DFT results

## alpha-cristobalite SiO₂ (101) surface carrying 4.9 × 10¹⁴ single silanols/cm², band of the O-H stretch of weakly hydrogen-bonded OH bonded to Ru and Si (one mode per cell) at the reacting site after the step O-Ru(EtCp)* + N2H4 → O-Ru(NHNH2)* + EtCpH (earlier: Ru(EtCp)(dmpd) binds at O-H and loses dmpd as Hdmpd; dmpd = 2,4-dimethylpentadienyl), cell area 1.6 nm²
r²SCAN+rVV10 results
remark: such values missed their lab check in r2SCAN+rVV10; the product may have lower forms; rough for a hydrogen-bonded group
band position with Morse anharmonic correction: 3370 cm-1